First-principles data

| Crystal | Symmetry | Case | Method | WF [eV] |
|---|---|---|---|---|
| monoclinic CuNi3Pt2 | P2/m | (001)-oriented surface, 12.5 Å thick film | LDA | 5.79 |